Computed values

With hybrid DFT (HSE06), we obtain for hexagonal Na3P (P6_3/mmc, no. 194) a calculated energy band gap of 1.14 eV.